Simulation summary

Crystal  Symmetry  experiment  Method  Cell length a [Å]  ρ_calc [g cm⁻³]  Nearest-neighbor distance averaged over all atoms [Å]  Average distance d_avg from Na to the 4 nearest atoms [Å]
antifluorite sodium sulphide  Fm-3m, cubic  a = 6.53 Å (fluorite, X-ray diffraction), density 1.856 g/cm³ (cubic, 287 K)  PBEsol  6.498  1.890  2.814  2.814